{"compound": "bare (010) surface of NiSi (space group Pnma, b < a and b < c)", "system": "surface Ni atom (bonded to 4 Si, and to Cl and Ta of the adsorbate; 0.3 Å above the adsorbate-free surface's top heavy atom) beside intact adsorbed TaCl5, coverage 0.89 per nm²", "method": "RPBE ΔSCF on r2SCAN+rVV10 geometries", "remark": "its lab check passed, but had no case like this; the thin slab distorts; the surface is metastable, as it has a lower form; its calibration, in a metal, may not carry over; at best metastable, as a reacted form is lower", "core-level Ni 2p3/2 binding energy (from the Fermi level, calibrated to one measured line) [eV]": 853.11}
{"compound": "bare (110) face of NiAl", "system": "surface Ni atom (bonded to 6 Al and 3 Ni, and to P of the adsorbate; 0.2 Å below the adsorbate-free surface's top heavy atom; one of 2 alike) beside reacted PCl3 (split into P (on Al and Ni) and 3 × Cl (on Al and Ni)), coverage 1.08 per nm²", "method": "PBEsol ΔSCF on r2SCAN+rVV10 geometries", "remark": "its lab check passed, but had no case like this; other products may be lower", "core-level Ni 2p3/2 binding energy (from the Fermi level, calibrated to one measured line) [eV]": 852.82, "core-level Ni 2p3/2 binding-energy shift (relative to the substrate's own line) [eV]": -0.05}
{"compound": "clean (111) surface of nickel", "system": "surface Ni atom (bonded to 12 Ni; 2.0 Å below the surface's top heavy atom; one of 16 alike)", "method": "r2SCAN ΔSCF on r2SCAN+rVV10 geometries", "remark": "its calibration, in a metal, may not carry over; about the mean of a spin-split line", "core-level Ni 2p3/2 binding energy (from the Fermi level, calibrated to one measured line) [eV]": 852.06}
{"compound": "gaseous tetrakis(trifluorophosphine)nickel (Ni(PF3)4)", "system": "Ni atom (bonded to 4 P), isolated molecule", "method": "RPBE ΔSCF on r2SCAN+rVV10 geometries", "remark": "its lab check passed, but lacked some of these elements; its calibration, in a metal, may not carry over; less sure for a transition metal in a compound", "core-level Ni 2p3/2 binding energy (from the vacuum level, calibrated to one measured line) [eV]": 861.73}